Computed values

r2SCAN with a full core hole run on a-In–Ga–Zn–O with cation ratio In:Ga:Zn = 2:1:3, O atom (neighbours Ga at 1.85 Å (which has 4 O), In at 2.22 Å (5 O), In at 2.34 Å (6 O)), quenched, defect-free, sample ID 1, 1 eV broadening applied, energy calibrant: measured ZnO peak (remark: not checked against measurements; a learned potential made the glass) finished: cross section at the 1st of 4 maxima in the O K-edge NEXAFS spectrum = 0.86 Mb, O K-edge XAS intensity at the top of peak 2 of 4 (as a cross section) = 0.86 Mb, oxygen K-edge X-ray absorption cross section at peak 3 of 4 = 0.94 Mb, maximum cross-section of the 4th of 4 peaks in the O K-edge absorption spectrum = 0.33 Mb
r2SCAN with half a core hole run on amorphous In-Ga mixed oxide with a molar In-to-Ga ratio of 1:5, O atom (neighbours Ga at 1.84 Å (which has 4 O), Ga at 1.84 Å (4 O), Ga at 2.08 Å (5 O)), quenched, defect-free, sample ID 8, 1 eV broadening applied, energy calibrant: measured ZnO peak (remark: not checked against measurements; a learned potential made the glass) finished: cross section at the 1st of 3 maxima in the O K-edge NEXAFS spectrum = 1.12 Mb, O K-edge XAS intensity at the top of peak 2 of 3 (as a cross section) = 1.10 Mb, oxygen K-edge X-ray absorption cross section at peak 3 of 3 = 0.55 Mb
LAK with a full core hole on r2SCAN geometries run on amorphous In-Ga oxide (In:Ga = 2:1), O atom (of a hydroxyl; neighbours In at 2.22 Å (which has 5 O), Ga at 2.22 Å (6 O), In at 2.43 Å (6 O); H at 0.971 Å; 0.97 Å from the defect) at interstitial H (charge +1; as a hydroxyl; nearest metals In at 2.6 Å, Ga at 2.6 Å, In at 2.7 Å, In at 2.8 Å and In at 3.5 Å), 1 eV broadening, energy scale calibrated to ZnO's measured peak (remark: not checked against measurements; a learned potential made the glass) finished: oxygen K-shell absorption cross-section σ at the spectrum's only peak = 1.52 Mb
LAK with a full core hole on r2SCAN geometries run on amorphous Ga-Zn mixed oxide with a molar Ga-to-Zn ratio of 2:1, O atom (of a hydroxyl; neighbours Ga at 1.89 Å (which has 4 O), Zn at 2.15 Å (4 O), Zn at 2.15 Å (5 O); H at 0.977 Å; 0.98 Å from the defect) at interstitial H (charge +1; as a hydroxyl; nearest metals Ga at 2.3 Å, Zn at 2.6 Å, Zn at 2.6 Å, Ga at 3.1 Å and Zn at 3.1 Å), broadened by 1 eV, energy scale aligned to the experimental peak of ZnO (remark: not checked against measurements; a learned potential made the glass) finished: cross section at the 1st of 2 maxima in the O K-edge NEXAFS spectrum = 1.56 Mb, O K-edge XAS intensity at the top of peak 2 of 2 (as a cross section) = 0.37 Mb
r2SCAN with a full core hole run on a-In–Ga–Zn–O with cation ratio In:Ga:Zn = 2:3:1, O atom (neighbours Ga at 1.98 Å (which has 5 O), Zn at 2.04 Å (4 O), In at 2.09 Å (5 O), In at 2.21 Å (6 O)), quenched, defect-free, sample ID 8, 1 eV broadening applied, energy calibrant: measured ZnO peak (remark: not checked against measurements; a learned potential made the glass) finished: cross section at the 1st of 3 maxima in the O K-edge NEXAFS spectrum = 0.81 Mb, O K-edge XAS intensity at the top of peak 2 of 3 (as a cross section) = 1.15 Mb, oxygen K-edge X-ray absorption cross section at peak 3 of 3 = 0.34 Mb
r2SCAN with a full core hole run on amorphous Ga-Zn mixed oxide with a molar Ga-to-Zn ratio of 1:1, O atom (neighbours Ga at 1.83 Å (which has 4 O), Ga at 1.92 Å (5 O), Zn at 1.93 Å (5 O)), quenched, defect-free, sample ID 1, 1 eV broadening applied, energy calibrant: measured ZnO peak (remark: not checked against measurements; a learned potential made the glass) finished: cross section at the 1st of 3 maxima in the O K-edge NEXAFS spectrum = 1.14 Mb, O K-edge XAS intensity at the top of peak 2 of 3 (as a cross section) = 0.66 Mb, oxygen K-edge X-ray absorption cross section at peak 3 of 3 = 0.47 Mb
LAK with a full core hole on r2SCAN geometries run on a-In–Ga–Zn–O with cation ratio In:Ga:Zn = 2:1:1, O atom (neighbours Ga at 1.83 Å (which has 4 O), Zn at 2.05 Å (4 O), In at 2.10 Å (6 O), Ga at 2.25 Å (5 O)), quenched, defect-free, sample ID 6, 1 eV broadening applied, energy calibrant: measured ZnO peak (remark: not checked against measurements; a learned potential made the glass) finished: cross section at the 1st of 2 maxima in the O K-edge NEXAFS spectrum = 1.03 Mb, O K-edge XAS intensity at the top of peak 2 of 2 (as a cross section) = 0.93 Mb
r2SCAN with a full core hole run on amorphous Ga-Zn mixed oxide with a molar Ga-to-Zn ratio of 1:5, O atom (neighbours Ga at 1.84 Å (which has 4 O), Zn at 1.94 Å (4 O), Zn at 2.08 Å (5 O), Zn at 2.32 Å (5 O)), quenched, defect-free, sample ID 3, 1 eV broadening applied, energy calibrant: measured ZnO peak (remark: not checked against measurements; a learned potential made the glass) finished: cross section at the 1st of 2 maxima in the O K-edge NEXAFS spectrum = 0.95 Mb, O K-edge XAS intensity at the top of peak 2 of 2 (as a cross section) = 0.89 Mb
r2SCAN with half a core hole run on amorphous In-Zn mixed oxide with a molar In-to-Zn ratio of 1:2, O atom (neighbours Zn at 2.00 Å (which has 4 O), Zn at 2.07 Å (5 O), In at 2.11 Å (5 O), In at 2.17 Å (6 O)), quenched, defect-free, sample ID 4, 1 eV broadening applied, energy calibrant: measured ZnO peak (remark: not checked against measurements; a learned potential made the glass) finished: cross section at the 1st of 3 maxima in the O K-edge NEXAFS spectrum = 0.83 Mb, O K-edge XAS intensity at the top of peak 2 of 3 (as a cross section) = 0.92 Mb, oxygen K-edge X-ray absorption cross section at peak 3 of 3 = 0.99 Mb
r2SCAN with half a core hole run on amorphous Ga-Zn mixed oxide with a molar Ga-to-Zn ratio of 1:2, O atom (neighbours Zn at 1.90 Å (which has 4 O), Zn at 1.98 Å (4 O), Zn at 1.98 Å (4 O), Zn at 2.03 Å (4 O)), quenched, defect-free, sample ID 4, 1 eV broadening applied, energy calibrant: measured ZnO peak (remark: not checked against measurements; a learned potential made the glass) finished: cross section at the 1st of 2 maxima in the O K-edge NEXAFS spectrum = 1.24 Mb, O K-edge XAS intensity at the top of peak 2 of 2 (as a cross section) = 0.59 Mb
LAK with a full core hole on r2SCAN geometries run on amorphous In-Ga-Zn oxide (In:Ga:Zn = 1:4:1), O atom (of a hydroxyl; neighbours Zn at 1.90 Å (which has 4 O), Zn at 1.95 Å (4 O), Ga at 2.26 Å (5 O); H at 1.005 Å; 1.01 Å from the defect) at interstitial H (charge +1; as a hydroxyl; nearest metals Ga at 2.3 Å, Zn at 2.4 Å, Zn at 2.4 Å, Ga at 2.7 Å and Ga at 3.0 Å), 1 eV broadening, energy scale calibrated to ZnO's measured peak (remark: not checked against measurements; a learned potential made the glass) finished: cross section at the 1st of 4 maxima in the O K-edge NEXAFS spectrum = 0.94 Mb, O K-edge XAS intensity at the top of peak 2 of 4 (as a cross section) = 1.14 Mb, oxygen K-edge X-ray absorption cross section at peak 3 of 4 = 1.34 Mb, maximum cross-section of the 4th of 4 peaks in the O K-edge absorption spectrum = 0.48 Mb
r2SCAN with half a core hole run on reduced-density amorphous InGaZnO4 (ρ = 4.75 g cm⁻³), O atom (neighbours Ga at 1.83 Å (which has 3 O), In at 2.03 Å (5 O), Zn at 2.10 Å (4 O); 3.14 Å from the defect) at an O vacancy (charge 0; the missing O was bonded to 1 In, 1 Ga and 1 Zn; nearest metals In at 1.6 Å, Ga at 1.7 Å, Zn at 1.8 Å, In at 3.7 Å and Zn at 4.0 Å), broadened by 1 eV, energy scale aligned to the experimental peak of ZnO (remark: not checked against measurements; a learned potential made the glass) finished: cross section at the 1st of 3 maxima in the O K-edge NEXAFS spectrum = 0.51 Mb, O K-edge XAS intensity at the top of peak 2 of 3 (as a cross section) = 1.16 Mb, oxygen K-edge X-ray absorption cross section at peak 3 of 3 = 0.87 Mb
LAK with a full core hole on r2SCAN geometries run on amorphous In-Zn oxide (In:Zn = 1:5), O atom (neighbours Zn at 1.96 Å (which has 4 O), Zn at 1.97 Å (4 O), In at 2.18 Å (6 O), Zn at 2.35 Å (5 O)), defect-free, quenched sample 6, 1 eV broadening, energy scale calibrated to ZnO's measured peak (remark: not checked against measurements; a learned potential made the glass) finished: cross section at the 1st of 3 maxima in the O K-edge NEXAFS spectrum = 0.91 Mb, O K-edge XAS intensity at the top of peak 2 of 3 (as a cross section) = 0.93 Mb, oxygen K-edge X-ray absorption cross section at peak 3 of 3 = 0.51 Mb
r2SCAN with half a core hole run on amorphous In-Ga mixed oxide with a molar In-to-Ga ratio of 1:2, O atom (neighbours Ga at 1.84 Å (which has 4 O), Ga at 1.90 Å (4 O), In at 2.11 Å (5 O); 2.45 Å from the defect) at an O vacancy (charge +2; the missing O was bonded to 2 In and 2 Ga; nearest metals Ga at 2.3 Å, In at 2.4 Å, Ga at 2.4 Å, In at 2.4 Å and Ga at 3.3 Å), broadened by 1 eV, energy scale aligned to the experimental peak of ZnO (remark: not checked against measurements; a learned potential made the glass) finished: cross section at the 1st of 3 maxima in the O K-edge NEXAFS spectrum = 0.70 Mb, O K-edge XAS intensity at the top of peak 2 of 3 (as a cross section) = 0.96 Mb, oxygen K-edge X-ray absorption cross section at peak 3 of 3 = 1.04 Mb
LAK with a full core hole on r2SCAN geometries run on a-In–Ga–Zn–O with cation ratio In:Ga:Zn = 3:2:1, mean spectrum of 8 random O atoms, quenched, defect-free, sample ID 8, 1 eV broadening applied, energy calibrant: measured ZnO peak (remark: not checked against measurements; a learned potential made the glass) finished: cross section at the 1st of 2 maxima in the O K-edge NEXAFS spectrum = 0.94 Mb, O K-edge XAS intensity at the top of peak 2 of 2 (as a cross section) = 0.82 Mb
r2SCAN with half a core hole run on amorphous Ga-Zn mixed oxide with a molar Ga-to-Zn ratio of 5:1, O atom (neighbours Ga at 1.82 Å (which has 4 O), Zn at 1.95 Å (4 O), Zn at 2.01 Å (4 O)), quenched, defect-free, sample ID 1, 1 eV broadening applied, energy calibrant: measured ZnO peak (remark: not checked against measurements; a learned potential made the glass) finished: cross section at the 1st of 4 maxima in the O K-edge NEXAFS spectrum = 0.96 Mb, O K-edge XAS intensity at the top of peak 2 of 4 (as a cross section) = 0.84 Mb, oxygen K-edge X-ray absorption cross section at peak 3 of 4 = 0.82 Mb, maximum cross-section of the 4th of 4 peaks in the O K-edge absorption spectrum = 0.50 Mb